r2SCAN gives Sr2H3F (Pn-3m) a mass per unit volume of 3.307 g/cm³, an average distance from each atom to its closest neighbor of 2.524 Å, a length of lattice vector a of 5.830 Å, a mean F–neighbor distance (4 nearest neighbors) of 2.524 Å and a mean H–neighbor distance (4 nearest neighbors) of 2.524 Å.

r2SCAN gives tetragonal Nb4TiMo3 (P4/mmm, #123) a mass per unit volume of 8.696 g/cm³, an average distance from each atom to its closest neighbor of 2.774 Å, a length of lattice vector a of 3.228 Å, a c-axis lattice parameter of 12.96 Å and an average distance from the Ti site to its 8 nearest neighbors of 2.859 Å.

r2SCAN gives cubic RuPtP (F-43m, #216) a mass per unit volume of 12.57 g/cm³, an average distance from each atom to its closest neighbor of 2.412 Å, a length of lattice vector a of 5.570 Å and an average distance from the Pt site to its 4 nearest neighbors of 2.412 Å.

PBEsol gives orthorhombic LaSrSb2As2 (Amm2, #38) a mass per unit volume of 6.340 g/cm³, an average distance from each atom to its closest neighbor of 2.945 Å, a length of lattice vector a of 4.301 Å, a lattice parameter b of 4.367 Å, a c-axis lattice parameter of 17.29 Å and an average distance from the La site to its 10 nearest neighbors of 3.246 Å.